Computed values

rhombohedral titanium vanadium molybdenum oxide (TiV2MoO6) (R3) / LDA+U (remark: doubtful) / theoretical bandgap energy: 0.3 eV
rhombohedral rubidium rhodium oxide (RbRhO2) (R-3m) / ωB97X / theoretical bandgap energy: 8.5 eV
tetragonal Hf1 N2 O1 Zr1 (I4mm) / r²SCAN0 / theoretical bandgap energy: 3.9 eV
tetragonal rubidium potassium oxide (RbKO) (P42/mmc) / evGW0@PBEsol / theoretical bandgap energy: 3.0 eV
MgZnSe2 (P3m1), at 3 GPa / PBE0 / theoretical bandgap energy: 3.6 eV
monoclinic Br3 I2 In1 Tl4 (C2/m) / r²SCAN+SOC / theoretical bandgap energy: 1.9 eV
rhombohedral Ba2 O6 Sb1 Y1 (R-3) / GGA-PBEsol / theoretical bandgap energy: 4.0 eV
hexagonal sodium titanium fluoride (Na2TiF6) (P-62m), at the lattice parameters of Na2ZrF6 / HSE03 / theoretical bandgap energy: 5.6 eV